Simulation summary

Crystal, System, Theory, Remark, Energy of the proposed path's top relative to the gas-phase reactant [eV]
CO* dissociation to C* and O* on Mo(321) at a precoverage of 9.0 CO nm⁻², lateral cell area: 1.11 nm², rev-vdW-DF2, this method missed its lab check on clean surfaces' barriers; the layer has a lower arrangement that the search missed; the surface itself rearranges; counts from the reactant's rearranged layer; the search may have missed a lower arrangement of the layer; any barrier to entering the layer is left out; no saddle was found on the path, -1.27